First-principles data

RbYO2 in No. 166, for T = 600 K
functional: r2SCAN
50% thermal conductivity accumulation frequency at 100 nm grain size: 110 1/cm
90% thermal conductivity accumulation frequency at 100 nm grain size: 291 1/cm

Zn2SiO4 in I-42m, at 300 K
functional: r2SCAN
50% thermal conductivity accumulation frequency at 100 nm grain size: 84 1/cm
90% thermal conductivity accumulation frequency at 100 nm grain size: 151 1/cm